Simulation summary

## thallium selenate (P-3m1, trigonal)
r2SCAN, on the structure from r2SCAN+rVV10, of the electrons alone results
r2SCAN refractive index: 2.007
birefringence calculated with r²SCAN: 0.050
measured: Tl2SeO4 (Pnma): refractive index 1.964 (at 589 nm, greatest principal value)

## Na2TiN2 (P4/nmm)
r2SCAN, on the structure from HSE06, of the electrons alone, at long wavelengths results
r2SCAN refractive index: 2.465
birefringence calculated with r²SCAN: 0.197

## gold(I) chloride (Cmcm, orthorhombic)
r2SCAN, on the structure from r2SCAN+D4, of the electrons alone results
r2SCAN refractive index: 2.156
birefringence calculated with r²SCAN: 0.426

## WO2 (P21)
r2SCAN, on the structure from r2SCAN, of the electrons alone results
r2SCAN refractive index: 3.139
birefringence calculated with r²SCAN: 0.613

## Na<sub>2</sub>Bi<sub>2</sub>Al<sub>2</sub>O<sub>7</sub> (sodium bismuth aluminum oxide) (P-3, trigonal)
r2SCAN, on the structure from r2SCAN, of the electrons alone, at long wavelengths results
r2SCAN refractive index: 1.830
birefringence calculated with r²SCAN: 0.147

## Cu2GaBS4 (Pmn21, No. 31)
r2SCAN, on the structure from r2SCAN, of the electrons alone, at long wavelengths results
r2SCAN refractive index: 2.714
birefringence calculated with r²SCAN: 0.122

## Na<sub>2</sub>ZnS<sub>2</sub> (sodium zinc sulfide) (I-42d, tetragonal)
r2SCAN, on the structure from r2SCAN+rVV10, of the electrons alone, at long wavelengths results
r2SCAN refractive index: 2.070
birefringence calculated with r²SCAN: 0.016

## olivine-type magnesium thioaluminate
r2SCAN, on the structure from HSEsol, of the electrons alone, at long wavelengths results
r2SCAN refractive index: 2.235
birefringence calculated with r²SCAN: 0.107

## Cu<sub>4</sub>TiS<sub>4</sub> (copper titanium sulfide) (I-42m, tetragonal)
r2SCAN, on the structure from HSE06, of the electrons alone, at long wavelengths results
r2SCAN refractive index: 2.948
birefringence calculated with r²SCAN: 0.009

## CdAlGeN3 (Cc)
r2SCAN, on the structure from HSEsol, of the electrons alone, at long wavelengths results
r2SCAN refractive index: 2.294
birefringence calculated with r²SCAN: 0.051